Calculated properties

We ran MACE-MPA-0 (machine-learned potential) on A15 PtTa3 and found that its polycrystalline longitudinal elastic wave velocity vl is 4.982 km/s, its transverse acoustic velocity vT in polycrystalline form is 2.421 km/s and its Debye temperature from elastic constants is 314.5 K. We ran PBEsol on VMoB2 in Pmc21 and found that its polycrystalline longitudinal elastic wave velocity vl is 8.986 km/s, its transverse acoustic velocity vT in polycrystalline form is 5.367 km/s and its Debye temperature from elastic constants is 833.6 K.